Simulation summary

PBEsol+SOC predicts that InTi3(110) surface (Fm-3m, #225) (thickness t = 9.3 Å) has a largest single-atom μ_orb (magnitude) of 0.013 μB.